bare W(110) slab, bis(acetylacetonato)dioxomolybdenum adsorbed on a full inhibitor layer of (dimethylamino)trimethylsilane (bound by SiMe3(NMe2) → SiC5H14N* + ½ H2; 2.0 per nm²), 1.48 nm² of surface per supercell; r2SCAN+rVV10 (remark: the inhibitors move aside, over an unknown barrier); closest approach of the molecule's O to any surface W atom: 1.85 Å; elevation of the precursor's Mo above the highest non-hydrogen atom of the undisturbed layer: -1.4 Å; net molecular charge in the adsorbed state (Bader partitioning): -1.99 e